[CCSD(T)//ωB97X-D3(BJ)] reaction BOBr(g) + e⁻ → BO⁻(g) + Br(g) (remark: not checked against measurements): thermochemical reaction threshold ΔE(0 K) = 1.78 eV
[r2SCAN+rVV10] one V atom on free-standing pristine hexagonal bilayer SiO2, at the transition state for passing through: magnitude of z relative to the sheet midplane = 1.17 Å, net Bader charge of V = 0.35 e, atomic moment of vanadium by Hirshfeld analysis = 4.03 μ_B, total spin moment M_tot = 5 μ_B, shortest vanadium–oxygen distance = 2.34 Å, shortest vanadium–silicon distance = 2.93 Å
[rev-vdW-DF2] CH2NC(CH3)NCH on Ni-terminated δ-Ni2Si(100), indexed with b < a < c: nearest surface Ni distance from adsorbate C = 1.85 Å, nearest surface Si distance from adsorbate N = 1.88 Å, nearest surface Ni distance from adsorbate N = 1.89 Å, longest intra-adsorbate C-N bond length = 1.45 Å, C–C bond length in the adsorbate = 1.49 Å
[HISS] N-for-O substitution with extra F near the interface of a-SiO2 capping a-InGaZnO4 (model 2), at a depth of 3.5 Å in amorphous InGaZnO4 from interface 1 (remark: one site in one model; includes a wider rearrangement of the stack; not checked against measurements): energy released on binding a free F atom, with the defect in charge state +1 both before and after = 5.17 eV, energy released on binding a free F atom, with the defect in charge state 0 both before and after = 3.56 eV, energy released on binding a free F atom, with the defect in charge state -1 both before and after = 2.19 eV, binding energy with respect to atomic F (positive = exothermic binding) at EF = EC of amorphous InGaZnO4 = 3.79 eV